At the r2SCAN level, PbSnSeTe [Pmm2] (+1.2% biaxial strain in the (001) plane) shows an a-axis length of 4.466 Å, a b-axis lattice constant of 6.399 Å, a cell length c of 8.920 Å, a mass per unit volume of 6.938 g/cm3, an average nearest-neighbor distance ⟨dNN⟩ of 3.027 Å and a shortest Pb–neighbor distance in the first coordination shell of 3.023 Å.
At the PET-MAD-S 1.6 (machine-learned potential) level, Ag2AlBr6Na [Fm-3m] shows a formation enthalpy of -0.83 eV per atom.
At the HSE06+D3(BJ) level, BrClH4Hg2N2 [Pmm2] (remark: doubtful: it includes the strain energy of another functional's geometry) shows a formation enthalpy of -0.42 eV per atom.
At the HSE06 level, CaCl6Hf [R-3] shows an elastic constant C33 of 34.01 GPa, an elastic constant C44 of 17.07 GPa, a Poisson's ratio (Voigt–Reuss–Hill average) of 0.169, a polycrystalline longitudinal sound velocity of 2.972 km s⁻¹, a polycrystalline transverse sound velocity of 1.876 km s⁻¹ and an elastic Debye temperature θD of 202.5 K.
According to GAM, Bi2MgO4 [C2/m] has an effective mass of electrons of 0.66 mₑ.
At the SevenNet-0 (machine-learned potential) level, Cd2PtY3 [P-3m1] shows a B0 of 75 GPa.
At the SevenNet-0 (machine-learned potential) level, SrGa2O4 [Pnma] (remark: without LO-TO splitting) shows a highest-frequency Γ mode without LO–TO splitting of 586 cm-1.
According to mTASK, AgCdCuSiTe4 [I-4] has a mh* (harmonic average over directions) of 0.285 mₑ.
According to r2SCAN+D3(BJ), ordered W0.25Mo0.75STe [P-6m2] (under +2.25% shear between [11-20] and [1-100]) has an elastic strain energy of 1.537 meV per atom and a shear stress σs of 1.227 GPa.
According to PET-OMat-S (machine-learned potential), ordered Mo0.5W0.5Cr5 [P-1] has a B0 of 219 GPa.
According to AM05, Nb2Ti3V4 [P-3m1] (biaxially strained by -1% in the (0001) plane) has a density of electronic states g(E) within roughly 0.2 eV on either side of the Fermi level of 1.339 states/eV per atom.
At the r2SCAN level, Cr3Hf2N6Zr [P-62m] (at the lattice parameters of Hf2ZrMo3N6) shows an average nearest-neighbor distance ⟨dNN⟩ of 2.180 Å and an average distance from the Cr site to its 6 nearest neighbors of 2.122 Å.
At the rev-vdW-DF2 level, MoNb2S8Ta [Pmm2] shows a mean atomic volume of 19.0 Å3/atom.
According to PBEsol, La2Pt3RhSi4 [P-4m2] has a mean atomic volume of 17.7 Å3/atom.
According to r2SCAN, Ge4HfNi4Zr2 [Immm] has a B0 of 168 GPa.
According to r2SCAN+D3(BJ), ordered In0.875Ga0.125Se0.5S0.5 [P3m1] (ε_[0001] = -0.75%, uniaxial) has an effective mass of electrons of 0.18 mₑ.